First-principles data

ordered In0.2Al0.8N (No. 44), -1% biaxial strain in the (001) plane | DFT (r2SCAN) | cell volume per atom: 11.2 Å3/atom
VGaO3 (No. 148) | CHGNet 0.3.0 (machine-learned potential) | cell volume per atom: 10.4 Å3/atom
Cu5AuGa2 (No. 139) | DFT (r2SCAN) | E_f: -0.07 eV per atom
TiIrAl (No. 189) | DFT (LDA) | cell volume per atom: 14.6 Å3/atom
K4GaBr5 (I4), +1% biaxial strain in the (001) plane | MN12-SX | computed E_g^dir: 4.210 eV
ZrTi2Ru3 (No. 123) | DFT (PBEsol) | N(E) within ~0.2 eV of E_F: 0.280 states/eV per atom | polycrystalline shear modulus in the Voigt-Reuss-Hill approximation: 98.09 GPa | VRH Young's modulus: 256.1 GPa | elastic stiffness c11: 401.6 GPa | elastic stiffness c12: 116.2 GPa | elastic stiffness c13: 136.1 GPa
Ag8CuNi (Cmmm), -1.5% biaxial strain in the (001) plane | DFT (r2SCAN) | maximum first-shell bond length around copper: 2.864 Å | strain perpendicular to the (001) plane: 1.995 %
rutile-type magnesium hydride | RPA@r2SCAN | E_f: -0.29 eV per atom; vs measured: formation enthalpy -75.31 kJ/mol
V2WB6 (R-3m) | HISS | computed bandgap energy: 0.00 eV
TaFe2Ga (Fm-3m) | DFT (PBEsol) | N(E) within ~0.2 eV of E_F: 0.184 states/eV per atom | mean magnitude of the group velocity on the Fermi surface: 1.804 10⁵ m/s
HfPdIn (P63/mmc) | MACE-MPA-0 (machine-learned potential) | cell volume per atom: 19.0 Å3/atom
RuCo2Ni2 (No. 166), +0.8% biaxial strain in the (0001) plane | MACE-MPA-0 (machine-learned potential) | softest optical mode frequency at q = 0 (negative if unstable): 80.07 cm⁻¹
ferroelectric LiNbO3 (R3c), +2.4% shear strain between [0001] and [1-100] | MACE-MPA-0 (machine-learned potential) | elastic strain energy: 0.673 meV per atom | shear stress σ_s: 0.811 GPa
Mg4Cu4AsP3 (No. 107) | MACE-MPA-0 (machine-learned potential) | polycrystalline shear modulus in the Voigt-Reuss-Hill approximation: 39.40 GPa | VRH Young's modulus: 103.7 GPa | maximum zone-centre vibrational frequency of the computational cell: 298.9 cm⁻¹ | alloy formation enthalpy from the P4/nmm parent compounds MgCuAs and MgCuP: 4.362 meV per atom | ν_VRH: 0.316 | polycrystalline longitudinal elastic wave velocity v_l: 5.628 km/s
NaLi2LaSb2 (No. 164) | PET-OMat-S (machine-learned potential) | polycrystalline shear modulus in the Voigt-Reuss-Hill approximation: 29.65 GPa | VRH Young's modulus: 70.47 GPa | elastic stiffness c11: 83.25 GPa | elastic stiffness c12: 16.63 GPa | elastic stiffness c13: 19.37 GPa | elastic stiffness c33: 63.80 GPa
Ti2CuAg3 (No. 187), +1.5% biaxial strain in the (11-20) plane | DFT (PBEsol) | softest optical mode frequency at q = 0 (negative if unstable): 35.32 cm⁻¹
Ti4N (No. 221), on the lattice of Zr4N | hybrid DFT (HSE06) (remark: doubtful: the cells may be in different spin or electronic states, so their differences needn't come from the stated change) | N(E) within ~0.2 eV of E_F: 0.574 states/eV per atom
In3GaP2Sb2 (No. 160), +2.4% biaxial strain in the (0001) plane | DFT (PBEsol) | softest optical mode frequency at q = 0 (negative if unstable): 30.45 cm⁻¹
Cs3FCl2 (No. 164) | DD-r2SCANH | computed bandgap energy: 8.42 eV
Mg3ZnGe2O8 (No. 166) | hybrid DFT (HSE06) | computed bandgap energy: 4.41 eV
HfCoNiSi3 (No. 160), at 6 GPa | PET-OMat-S (machine-learned potential) | softest optical mode frequency at q = 0 (negative if unstable): 112.3 cm⁻¹
Zr4RhGe (No. 97) | DFT (PBEsol) (remark: without LO-TO splitting) | top zone-centre optical mode: 246 cm⁻¹
Ti2CuAl3 (No. 166), +0.75% biaxial strain in the (11-20) plane | DFT (PBEsol) | N(E) within ~0.2 eV of E_F: 0.946 states/eV per atom | DOS spin polarization near E_F: -5.57 % | highest spin moment of any atom: 0.155 μ_B | elastic strain energy: 1.530 meV per atom | half-trace of the in-plane stress tensor (compression negative): 2.190 GPa
SrMg2P2 (P-3m1) | DFT (r2SCAN) | cell volume per atom: 23.2 Å3/atom